First-principles data

According to rev-vdW-DF2//r²SCAN+rVV10, the etch reaction ZnO(s) + 2 HCl(g) + 2 pyridine(g) → ZnCl2(py)2(g) + H2O(g) (py = pyridine) of solid ZnO (space group P63mc) (remark: only r2SCAN+rVV10 has a lab check's verdict) has a ΔE_overall per atom removed of -2.02 eV. According to ωB97M-V//r²SCAN+rVV10, the etch reaction LaF3(s) + NH3(g) → LaF3(NH3)(g) of solid LaF₃ (space group P-3c1) (remark: only r2SCAN+rVV10 has a lab check's verdict) has a ΔE_overall per atom removed of 3.76 eV. According to ωB97M-V//r²SCAN+rVV10, the reaction Ga* + 3 F* + 2 Hhfac(g) → Ga vacancy + GaF(hfac)2(g) + 2 HF(g) at a top Ga atom (originally bonded to 3 F and 2 O) on surface-fluorinated β-Ga₂O₃(010), 11.6 F nm⁻² (1.37 nm² surface cell) (remark: r2SCAN+rVV10 missed its lab check on which materials etch; the surface is metastable, as it has a lower form) has a ΔE_overall per atom removed of 3.84 eV. According to ωB97M-V//r²SCAN+rVV10, the reaction Al* + 3 F* + HNMe2(g) → Al vacancy + AlF2(NMe2)(g) + HF(g) at a top Al atom (originally bonded to 4 F and 2 O) on amorphous-phase AlOF (restructured surface, 1.39 nm² supercell) (remark: r2SCAN+rVV10 missed its lab check on which materials etch; one site of one small amorphous model) has a ΔE_overall per atom removed of 6.26 eV.